Q: What does RPBE give for BaPbTi2O6 [P4/mmm] (remark: doubtful)?
A: The directionally averaged hole effective mass (harmonic mean) is 1.570 m0.

Task: estimate the r²SCAN+D3(BJ) result for AuHO [Aem2] (-1.6% biaxial strain in the (100) plane).
Answer: directionally averaged hole effective mass (harmonic mean) 0.414 m0, E_strained − E_unstrained 1.671 meV/atom and average in-plane stress (tensile positive) -1.142 GPa

Q: What does rVV10 give for PS3Si [Pc, No. 7]?
A: The directionally averaged hole effective mass (harmonic mean) is 1.324 m0.

Task: estimate the LDA result for In2Ga2Al3P7 [I-4m2] (-1% uniaxial strain along [001]).
Answer: directionally averaged hole effective mass (harmonic mean) 0.243 m0

Task: estimate the PBEsol result for MnNiF4 (manganese nickel fluoride) [Cmmm, No. 65] (under biaxial strain of +2% in the (001) plane) (remark: doubtful).
Answer: directionally averaged hole effective mass (harmonic mean) 3.069 m0

Task: estimate the GLLB-SC result for Mo4S6SeTe [Pm, No. 6] (at 2 gigapascals).
Answer: directionally averaged hole effective mass (harmonic mean) 0.772 m0

Task: estimate the PBEsol result for Sr2HfSnO6 (strontium hafnium tin oxide) [P4/m, No. 83].
Answer: directionally averaged hole effective mass (harmonic mean) 1.135 m0

Task: estimate the PBE result for wurtzite GaP [P63mc] (+2.4% uniaxial strain along [11-20]).
Answer: directionally averaged hole effective mass (harmonic mean) 0.224 m0, E_strained − E_unstrained 4.650 meV/atom and σ_uniaxial (tensile > 0) 2.925 GPa
When unstrained GaP (F-43m) is measured, the hole mass is 0.6 m_e (weighted average).

Task: estimate the PBE result for Ba5P4 (barium phosphide) [Pnma, No. 62].
Answer: directionally averaged hole effective mass (harmonic mean) 0.619 m0

Q: What does PW91 give for ordered Hf0.75Zr0.25O2 [P-42m, No. 111] (under biaxial strain of -0.5% in the (001) plane) (remark: doubtful)?
A: The directionally averaged hole effective mass (harmonic mean) is 1.228 m0.

Task: estimate the LDA result for alpha-SnCN2H5I3 [Amm2, No. 38] (-1.5% strain applied along the [010] axis) (remark: doubtful: the gap is so narrow that the bands may be inverted).
Answer: directionally averaged hole effective mass (harmonic mean) 0.047 m0

Q: What does rev-vdW-DF2 give for AlBN2 [Pmm2, No. 25] (at 2 gigapascals) (remark: doubtful)?
A: The directionally averaged hole effective mass (harmonic mean) is 1.062 m0.